ωB97X-D3(BJ) predicts that gaseous SiI(OMe)⁻ (doublet, anion of: iodo(methoxo)silicon) has a Si-I distance of 2.692 Å, a Si-O distance of 1.703 Å and a I-Si-O angle of 98 degrees.
ωB97X-D3(BJ) predicts that the SiH2I2···SiH2 reactant complex on the gas-phase insertion pathway to SiH2ISiH2I (singlet) has a Si-I distance (bond that the reaction breaks) of 2.43 Å, a Si-I Mayer bond order (bond that the reaction breaks) of 1.14, a Si-Si distance (bond that the reaction forms) of 2.39 Å, a Si-Si Mayer bond order (bond that the reaction forms) of 0.67, a Si-I distance (bond that the reaction forms) of 4.02 Å and a Si-I Mayer bond order (bond that the reaction forms) of 0.04.
ωB97X-D3(BJ) gives the reactant complex of the gas-phase reaction HfI4 + Si(OH)3(Si(OH)3) → Hf(Si(OH)3)I3 + SiI(OH)3 (singlet; second reactant: a molecular model of an oxygen vacancy, which is an Si-Si bond; surface modeled: silica) a Si-I distance (bond that the reaction forms) of 3.46 Å and a Si-I Mayer bond order (bond that the reaction forms) of 0.07.
ωB97X-D3(BJ) gives the exchange reaction SiCl4(g) + AlI3(g) → SiCl3I(g) + AlClI2(g) a Si-I distance (new bond in the first product) of 2.39 Å, a Si-I Mayer bond order (new bond in the first product) of 1.24 and a Hirshfeld charge on the Si in the first product of 0.29 e.